Compound; System; Method; Remark; Result
near-interfacial interstitial C in a stack of nitrided SiO₂ on the polar faces of 4H-SiC; 1.8 Å into the amorphous SiO2 from interface 1, the Si face, (0001), of 4H-SiC against nitrided SiO2, bonded to 1 C + 1 H at charge +2, bonded to 1 C + 2 Si at charge -2; r2SCAN meta-GGA; "one site in one model; its rebonding leaves an atom further out short of a bond; the defect moves or rebonds away from this site; not converged with the cell's size; the same calculation in HSE06 missed its lab check"; +2/0 trap level above the valence band edge of 4H-SiC 0.15 eV
near-interface O vacancy in Al₂O₃/4H-SiC(0001); in a-Al₂O₃ 0.8 Å from interface 1, the Si-face 4H-SiC(0001)/a-Al₂O₃ interface; r2SCAN meta-GGA; "one site in one model; one charge is only metastable; the glass itself may hold the carrier; includes a wider rearrangement of the stack; the same calculation in HSE06 missed its lab check"; 0/-2 trap level above the valence band edge of 4H-SiC 3.16 eV